Computed values

formula & system & theory & remark & +1/-1 trap level above the silicon valence band edge [eV] \\
\hline
a regular Si-Si bond with added F near the interface of SiO2 on Si(001) & 0.2 Å into the amorphous SiO2 from interface 2 & DFT-HSE06 & one site in one model; the passivant doesn't stay bonded at the defect; this method missed its lab check & 0.63 \\